Calculated properties

| Crystal | Space group | System | Method | Remark | Result |
|---|---|---|---|---|---|
| Hf1 O8 Si2 Sn1 | Pmmm, #47 | - | TASK | - | calculated band gap 3.53 eV |
| MgZn2Se3 | P3m1 | - | PBEsol | - | hole mass (harmonic mean over directions) 0.333 m_e; shear modulus (Hill average) 22.36 GPa; Young's modulus (Hill average) 59.48 GPa; elastic constant C11 91.13 GPa; elastic constant C12 44.91 GPa |
| Al1 B1 Sb2 | P-6m2, #187 | - | rVV10 | - | density of states at the Fermi level 0.280 states/eV per atom; mean Fermi velocity 3.449 10⁵ m/s |
| Al1 In1 O3 | R3c, #161 | under biaxial strain of +1% in the (0001) plane | PBEsol | - | volume 10.3 Å³/atom |
| TiTa3Nb2C3 | Cm | +2% biaxial strain in the (001) plane | PBEsol | - | volume 13.8 Å³/atom |
| Co1 Fe3 Pd2 | P3m1, #156 | - | PET-OMat-S (machine-learned potential) | - | volume 13.0 Å³/atom |
| As2 Cs2 Mn1 O7 | Cc, #9 | - | PBE+U | - | volume 22.7 Å³/atom |
| η2-AlCu | C2/m | +3% biaxial strain in the (001) plane, other dimensions held | PET-OMAD-S (machine-learned potential) | - | energy relative to the unstrained cell 18.35 meV/atom; mean in-plane stress, positive in tension 6.692 GPa |
| C5 Ta8 | R-3m, #166 | - | PBE | - | volume 13.2 Å³/atom |
| Ga1 Hf2 Rh1 | Pmmm, #47 | - | WC | - | calculated band gap 0.00 eV |
| Hg2 S1 Te1 | P3m1, #156 | - | r²SCAN | - | volume 30.7 Å³/atom |
| O13 Zr8 | R-3, #148 | - | AM05 | doubtful: it includes the strain energy of another functional's geometry | energy of formation -3.08 eV/atom |